Simulation summary

Compound; Case; Method; Remark; Metastable trap level E_t − E_v (8+/7+) [eV]; Metastable trap depth E_c − E_t (8+/7+) [eV]
monoclinic HfO2; S–N defect pair (S_O–N_i); HSE06; "S_O–N_i(+8) may not be converged; S_O–N_i can rearrange into a lower defect; a level of S_O–N_i may be missing"; 0.85; 4.83